First-principles data

r²SCAN run on AgMg14Sb (No. 187), neutral V_{Mg} center (next to 2 Ag and 10 Mg), 32-atom cell, chemical potentials of the pure elements (remark: doubtful) finished: formation energy E_f = 0.71 eV
DFT-LDA run on ordered ZrSnS0.5Se3.5 (No. 8), nanosheet, 2 monolayers finished: workfunction = 6.10 eV
PET-OMAD-S (machine-learned potential) run on Cu5Au4Zn3 (P321) finished: transverse sound velocity vt of the polycrystalline aggregate = 1.559 km s⁻¹, Debye temperature derived from elastic moduli = 218.1 K
GGA-PBEsol run on zinc oxide (10-10) surface, thickness t = 11.2 Å finished: surface energy γ = 1.00 J/m^2
r²SCAN run on KBiS2 (R-3m), neutral S vacancy, 28-atom cell, from the pure elements finished: formation energy E_f = 2.46 eV
DFT-LDA run on B6N3AsP2 (No. 157) finished: mean atomic volume = 8.8 Å³ per atom
GGA-PBE run on chalcopyrite CuGaSe2 (I-42d), (110) surface, 5.9 Å film finished: VBM depth below vacuum = 5.22 eV
PET-OMat-S (machine-learned potential) run on NiAuSn8 (C222) (remark: without LO-TO splitting) finished: highest optical phonon frequency at Γ = 167 cm⁻¹
GGA-PBE run on Si4GeC3 (No. 215) finished: transverse sound velocity vt of the polycrystalline aggregate = 5.484 km s⁻¹, Debye temperature derived from elastic moduli = 769.1 K
GGA-PBE run on iridium, neutral H_{i} center, 27-site supercell finished: mean density of states in a window of roughly ±0.4 eV centred on EF = 0.879 states/eV per atom
r²SCAN+D3(BJ) run on portlandite (CaH2O2), nanosheet, 1L finished: VBM depth below vacuum = 5.24 eV
GGA-PBEsol run on Ti2GeSi3 (C222), neutral Ti vacancy (site 3 of 3), 24-atom cell finished: mean radial displacement of the defect's first coordination shell (positive outward) = -0.052 Å, maximum host-atom displacement = 0.139 Å